DFT results

r²SCAN predicts that LaIr2PdAl4 in R-3m has an interband imaginary permittivity ε″ at 3 eV of 9.0 and an interband imaginary permittivity ε″ at 5 eV of 5.8.

r²SCAN gives Sc6ZnP2Se3 in C2/m a per-atom electron population of the occupied Sc(3d) states of 1.9, an E_F-referenced center of mass of the occupied Sc 3d partial DOS of -2.68 eV, a per-atom electron population of the occupied Zn(3d) states of 9.9, an E_F-referenced center of mass of the occupied Zn 3d partial DOS of -7.28 eV, a per-atom electron population of the occupied P(3p) states of 4.1 and an E_F-referenced center of mass of the occupied P 3p partial DOS of -3.37 eV.